{"formula": "Al9AgMoW", "sg": "No. 149", "xc": "MACE-MPA-0 (machine-learned potential)", "elastic stiffness c44 [GPa]": 74.99, "isotropic Poisson ratio (VRH)": 0.284, "v_L (polycrystal) [km/s]": 6.384, "S-wave velocity of the polycrystalline material [km/s]": 3.507, "Debye temperature from elastic constants [K]": 469.3}
{"formula": "TiHfAsP", "sg": "No. 186", "xc": "PET-OMat-S (machine-learned potential)", "elastic stiffness c44 [GPa]": 124.0, "isotropic Poisson ratio (VRH)": 0.235, "v_L (polycrystal) [km/s]": 5.552, "S-wave velocity of the polycrystalline material [km/s]": 3.266, "Debye temperature from elastic constants [K]": 414.0}
{"formula": "K2LiIrBr6", "sg": "P-3m1", "xc": "PBEsol", "elastic stiffness c44 [GPa]": 0.44}
{"formula": "Pb4CdSnSe6", "sg": "P-3m1", "xc": "PBEsol", "elastic stiffness c44 [GPa]": 35.78, "isotropic Poisson ratio (VRH)": 0.303, "v_L (polycrystal) [km/s]": 3.398, "S-wave velocity of the polycrystalline material [km/s]": 1.805, "Debye temperature from elastic constants [K]": 200.2}
{"formula": "In2CuSbSe2", "sg": "No. 119", "xc": "PBEsol", "elastic stiffness c44 [GPa]": 25.94, "isotropic Poisson ratio (VRH)": 0.337, "v_L (polycrystal) [km/s]": 3.718, "S-wave velocity of the polycrystalline material [km/s]": 1.844, "Debye temperature from elastic constants [K]": 204.4}
{"formula": "HgRbCsTe", "sg": "No. 216", "xc": "WC", "elastic stiffness c44 [GPa]": 10.87, "isotropic Poisson ratio (VRH)": 0.280, "v_L (polycrystal) [km/s]": 2.078, "S-wave velocity of the polycrystalline material [km/s]": 1.149, "Debye temperature from elastic constants [K]": 111.2, "optical transition energy (median) [eV]": 2.862}
{"formula": "Rh5Mg", "sg": "No. 189", "xc": "MACE-MPA-0 (machine-learned potential)", "elastic stiffness c44 [GPa]": 64.43, "isotropic Poisson ratio (VRH)": 0.310, "v_L (polycrystal) [km/s]": 5.407, "S-wave velocity of the polycrystalline material [km/s]": 2.838, "Debye temperature from elastic constants [K]": 389.1}
{"formula": "Sr2SeH2", "sg": "No. 139", "xc": "MACE-MPA-0 (machine-learned potential)", "elastic stiffness c44 [GPa]": 14.66, "isotropic Poisson ratio (VRH)": 0.225, "v_L (polycrystal) [km/s]": 3.927, "S-wave velocity of the polycrystalline material [km/s]": 2.338, "Debye temperature from elastic constants [K]": 283.1}
{"formula": "Pt2CuAl4", "sg": "P4/mmm", "xc": "PET-MAD-S 1.6 (machine-learned potential)", "elastic stiffness c44 [GPa]": 73.84, "isotropic Poisson ratio (VRH)": 0.331, "v_L (polycrystal) [km/s]": 4.798, "S-wave velocity of the polycrystalline material [km/s]": 2.410, "Debye temperature from elastic constants [K]": 324.6}
{"formula": "ZnHgSSe", "sg": "No. 160", "xc": "Stillinger-Weber (force field)", "elastic stiffness c44 [GPa]": 25.63, "isotropic Poisson ratio (VRH)": 0.323, "v_L (polycrystal) [km/s]": 4.076, "S-wave velocity of the polycrystalline material [km/s]": 2.082, "Debye temperature from elastic constants [K]": 240.8}
{"formula": "CuAlRu2", "sg": "No. 166", "xc": "PET-OMat-S (machine-learned potential)", "elastic stiffness c44 [GPa]": 69.10, "isotropic Poisson ratio (VRH)": 0.327, "v_L (polycrystal) [km/s]": 5.758, "S-wave velocity of the polycrystalline material [km/s]": 2.919, "Debye temperature from elastic constants [K]": 408.0}
{"formula": "SrCaGe", "sg": "F-43m", "xc": "LDA", "elastic stiffness c44 [GPa]": 15.25, "isotropic Poisson ratio (VRH)": 0.265, "v_L (polycrystal) [km/s]": 4.267, "S-wave velocity of the polycrystalline material [km/s]": 2.414, "Debye temperature from elastic constants [K]": 251.9}
{"formula": "ordered Hf0.5Zr0.5Cu", "sg": "No. 99", "xc": "MACE-MPA-0 (machine-learned potential)", "elastic stiffness c44 [GPa]": 62.47, "isotropic Poisson ratio (VRH)": 0.323, "v_L (polycrystal) [km/s]": 4.421, "S-wave velocity of the polycrystalline material [km/s]": 2.263, "Debye temperature from elastic constants [K]": 292.7}
{"formula": "NdTeSe2O", "sg": "No. 129", "xc": "SevenNet-l3i5 (machine-learned potential)", "elastic stiffness c44 [GPa]": 14.06, "isotropic Poisson ratio (VRH)": 0.337, "v_L (polycrystal) [km/s]": 3.730, "S-wave velocity of the polycrystalline material [km/s]": 1.849, "Debye temperature from elastic constants [K]": 215.2}
{"formula": "Pt3CaB", "sg": "No. 99", "xc": "PET-OMAD-S (machine-learned potential)", "elastic stiffness c44 [GPa]": 22.83, "isotropic Poisson ratio (VRH)": 0.393, "v_L (polycrystal) [km/s]": 4.019, "S-wave velocity of the polycrystalline material [km/s]": 1.689, "Debye temperature from elastic constants [K]": 228.4}
{"formula": "Ga2InBAs4", "sg": "No. 160", "xc": "HSE06", "elastic stiffness c44 [GPa]": 40.99, "isotropic Poisson ratio (VRH)": 0.255, "empirically estimated Vickers hardness [GPa]": 6.599, "v_L (polycrystal) [km/s]": 4.983, "S-wave velocity of the polycrystalline material [km/s]": 2.857, "Debye temperature from elastic constants [K]": 337.8}
{"formula": "Ba2BO3Br", "sg": "P-3m1", "xc": "HISS+SOC", "elastic stiffness c44 [GPa]": 15.46, "isotropic Poisson ratio (VRH)": 0.299, "v_L (polycrystal) [km/s]": 4.087, "S-wave velocity of the polycrystalline material [km/s]": 2.187, "Debye temperature from elastic constants [K]": 264.8}
{"formula": "Al4PBiSb2", "sg": "No. 160", "xc": "PET-MAD-S 1.6 (machine-learned potential)", "elastic stiffness c44 [GPa]": 28.38, "isotropic Poisson ratio (VRH)": 0.264, "v_L (polycrystal) [km/s]": 4.642, "S-wave velocity of the polycrystalline material [km/s]": 2.628, "Debye temperature from elastic constants [K]": 287.3}
{"formula": "Nb2ScB6", "sg": "No. 191", "xc": "PET-OMat-S (machine-learned potential)", "elastic stiffness c44 [GPa]": 240.2, "isotropic Poisson ratio (VRH)": 0.144, "v_L (polycrystal) [km/s]": 9.611, "S-wave velocity of the polycrystalline material [km/s]": 6.200, "Debye temperature from elastic constants [K]": 958.6}
{"formula": "Hf4Pt3NiGe4", "sg": "R3m", "xc": "PET-OMat-S (machine-learned potential)", "elastic stiffness c44 [GPa]": 58.55, "isotropic Poisson ratio (VRH)": 0.314, "v_L (polycrystal) [km/s]": 4.364, "S-wave velocity of the polycrystalline material [km/s]": 2.271, "Debye temperature from elastic constants [K]": 283.8}
{"formula": "SnCoSb", "sg": "No. 216", "xc": "PBEsol", "elastic stiffness c44 [GPa]": 17.25, "isotropic Poisson ratio (VRH)": 0.379, "v_L (polycrystal) [km/s]": 4.133, "S-wave velocity of the polycrystalline material [km/s]": 1.824, "Debye temperature from elastic constants [K]": 227.9}
{"formula": "Mg3HgSe3Te", "sg": "No. 156", "xc": "PET-OMat-S (machine-learned potential)", "elastic stiffness c44 [GPa]": 12.64, "isotropic Poisson ratio (VRH)": 0.350, "v_L (polycrystal) [km/s]": 3.607, "S-wave velocity of the polycrystalline material [km/s]": 1.733, "Debye temperature from elastic constants [K]": 188.0}
{"formula": "Hf2N2S", "sg": "No. 139", "xc": "PET-OMAD-S (machine-learned potential)", "elastic stiffness c44 [GPa]": 8.19, "isotropic Poisson ratio (VRH)": 0.403}
{"formula": "ZrBi2PbO6", "sg": "No. 146", "xc": "MACE-MPA-0 (machine-learned potential)", "elastic stiffness c44 [GPa]": 15.54, "isotropic Poisson ratio (VRH)": 0.407, "v_L (polycrystal) [km/s]": 2.905, "S-wave velocity of the polycrystalline material [km/s]": 1.151, "Debye temperature from elastic constants [K]": 151.9}